Computed values

Formula	Space group	Case	Theory	Result
CdBa₂As₂	No. 36	Hᵢ center	r²SCAN, against HSE06's band edges	defect's donor level, below the conduction-band bottom 0.33 eV; defect's deepest level, from the nearer band edge 0.33 eV; defect's acceptor level, above the valence-band top 0.69 eV; formation energy of interstitial H⁺ at the valence-band top 0.56 eV
Al₄Bi₂O₉	No. 55	Fe_Bi center	r²SCAN, against HSE06's band edges	defect's donor level, below the conduction-band bottom 3.28 eV; defect's acceptor level, above the valence-band top 2.74 eV; defect's deepest level, from the nearer band edge 1.35 eV
disilver sulfide	No. 63	Hᵢ center	r²SCAN, against HSE06's band edges	defect's donor level, below the conduction-band bottom 0.56 eV; defect's deepest level, from the nearer band edge 0.56 eV; defect's acceptor level, above the valence-band top 1.53 eV; formation energy of interstitial H⁺ at the valence-band top 0.43 eV
ZnBeSi₂P₄	No. 82	Feᵢ center	r²SCAN, against HSE06's band edges	defect's donor level, below the conduction-band bottom 0.92 eV; defect's deepest level, from the nearer band edge 0.92 eV